Computed values

At the PBEsol level, Bi at the Σ17 (530)[001] symmetric tilt boundary in bcc Mo (Γ = 1/0.87 atoms/nm²) (remark: the same calculation in r2SCAN missed its lab check) shows a ΔE_seg for the most stable segregation site, bulk Mo substitutional reference (negative = attractive) of -1.41 eV.